First-principles data

HLE17 run on Ag2ZnSiS4 (space group Fmm2) (remark: doubtful) finished: hole eff. mass (directional harmonic avg.) = 1.302 m0
r²SCAN-L run on ZnGeP2 (space group C2) finished: hole eff. mass (directional harmonic avg.) = 0.187 m0; vs experiment: ZnGeP2 (I-42d): hole mass 0.5 m_e (260 to 430 K, transport)
TASK run on FrLiZnSe2 (space group I-4m2) finished: hole eff. mass (directional harmonic avg.) = 0.672 m0
mBEEF run on Mg3HgTeSe3 (space group R3m) (remark: doubtful) finished: hole eff. mass (directional harmonic avg.) = 0.409 m0
r2SCAN run on ZnBa2NAs (space group P21/m) finished: hole eff. mass (directional harmonic avg.) = 0.316 m0
r2SCAN run on Mg2Cd2Te3Se (space group C2) finished: hole eff. mass (directional harmonic avg.) = 0.371 m0, VRH shear modulus G = 14.37 GPa, Hill Young's modulus E_H = 38.63 GPa, E_mix (ref. MgCdSe2 and MgCdTe2, both I-42d) = 7.956 meV/atom, Voigt-Reuss-Hill Poisson ratio ν_VRH = 0.344, polycrystalline longitudinal sound velocity = 3.593 km s⁻¹
LDA run on CoNbSi (space group F-43m) finished: hole eff. mass (directional harmonic avg.) = 0.535 m0
optB86b-vdW run on In2Ba2O5 (space group C2/m) (remark: doubtful) finished: hole eff. mass (directional harmonic avg.) = 1.396 m0
LMBJ run on ordered CdSe0.4S0.2Te0.4 (space group Imm2) finished: hole eff. mass (directional harmonic avg.) = 0.538 m0
r²SCAN+rVV10 run on CrBa2O3F (space group P4/nmm) finished: hole eff. mass (directional harmonic avg.) = 3.112 m0, maximum local spin moment = 2.445 μB
MN12-SX run on SrPbBa2O4 (space group Cmmm) finished: hole eff. mass (directional harmonic avg.) = 0.873 m0
r2SCAN run on ordered Si0.5Ge0.5C (space group Pmn21) finished: hole eff. mass (directional harmonic avg.) = 0.600 m0, VRH shear modulus G = 144.4 GPa, Hill Young's modulus E_H = 346.9 GPa, E_mix (ref. SiC and GeC, both P42/mnm) = 17.93 meV/atom, Voigt-Reuss-Hill Poisson ratio ν_VRH = 0.201, Vickers hardness (empirical model) = 21.81 GPa
vdW-DF3-opt2 run on NiHfGe (space group F-43m) finished: hole eff. mass (directional harmonic avg.) = 0.504 m0
N12 run on SbGaS2Te (space group Cc) finished: hole eff. mass (directional harmonic avg.) = 0.400 m0
SCAN+rVV10 run on LuSbI6 (space group C2) finished: hole eff. mass (directional harmonic avg.) = 1.162 m0
PBEsol run on InAl4P3Sb2 (space group R3m) finished: hole eff. mass (directional harmonic avg.) = 0.225 m0, VRH shear modulus G = 34.22 GPa, Hill Young's modulus E_H = 87.56 GPa, C11 = 117.4 GPa, C12 = 42.09 GPa